Computed values

compound  case  functional  remark  result
the gas-phase reaction Al(CH3CH(CH2)CH3)2(Me-amd) → Al(CH3CH(CH2)CH3)(Me-amd)(CH2) + CH3CHCH3  Me-amd: N,N'-dimethylacetamidinate  CCSD(T)//PBE0-D3(BJ)  not checked against measurements  ΔH_298K of reaction 341.7 kJ/mol
homogeneous gas reaction in which PtF6 and BH3 swap ligands to yield PtHF5 and BH2F  -  PW6B95-D3(BJ)//ωB97X-D3(BJ)  not checked against measurements; a species has a lower, rearranged form; strong spin-orbit coupling is left out  298 K reaction enthalpy -254.6 kJ/mol
IrCl3 + H2 → IrH2Cl3 (gas phase, oxidative addition)  -  PW6B95-D3(BJ)//ωB97X-D3(BJ)  the same calculation in ωB97M-V missed its lab check on transition metals' reaction enthalpies; a species has a lower, rearranged form; strong spin-orbit coupling is left out  298 K reaction enthalpy -45.0 kJ/mol
gas-phase reaction GaEtCl2 → GaHCl2 + C2H4  -  CCSD(T)//PBE0-D3(BJ)  not checked against measurements  ΔH_298K for the reaction 124.3 kJ/mol
the gas-phase oxidative addition RhCp + HI → RhHCpI  -  r2SCAN-D4//ωB97X-D3(BJ)  the same calculation in ωB97M-V missed its lab check on transition metals' reaction enthalpies  298 K reaction enthalpy -265.7 kJ/mol
the gas-phase reaction Al(N(CH3)2)2(dmap) → Al(CH3N(CH2)CH2CH(CH3)O)(N(CH3)2) + HN(CH3)2  dmap: 1-dimethylamino-2-propoxide  CCSD(T)//PBE0-D3(BJ)  not checked against measurements  ΔH_298K of reaction 193.2 kJ/mol
gas-phase reaction Si(CH3)3(N(C(CH3)(NCH(CH3)2))(CH(CH3)2)) → Si(CH3)3(N(C(CH3)(N))(CH(CH3)2)) + CH3CHCH3  -  PBE0-D3(BJ)  not checked against measurements  ΔH_298K of reaction 302.6 kJ/mol; ΔS at 298 K and 1 bar 214 J/(mol K)
gas-phase reaction Mo(acac)3 → Mo(CH3C(O)CHC(CH2)O)(acac)2 + H  acac: acetylacetonate  ωB97M(2)//PBE0-D3(BJ)  not checked against measurements  ΔH_298K of reaction 347.5 kJ/mol
gas-phase reaction SiI4 → SiI2 + I2  -  ωB97M(2)//PBE0-D3(BJ)  not checked against measurements  ΔH_298K of reaction 280.5 kJ/mol
gas-phase reaction Hhfac → CF3C(OH)CHCO + CF3  Hhfac: hexafluoroacetylacetone (enol), hfac: hexafluoroacetylacetonate  r2SCAN-D4//PBE0-D3(BJ)  not checked against measurements  ΔH_298K of reaction 347.5 kJ/mol
gas-phase reaction Sr(NEtMe)2 → Sr(NHMe)(NEtMe) + C2H4  -  PBE0-D3(BJ)  not checked against measurements  ΔH_298K for the reaction 103.1 kJ/mol; reaction entropy change at 298 K, 1 bar 176 J/(mol K)
gas-phase reaction SnH3(OH) → SnH2 + H2O  -  ωB97M(2)//PBE0-D3(BJ)  not checked against measurements  ΔH_298K for the reaction 94.3 kJ/mol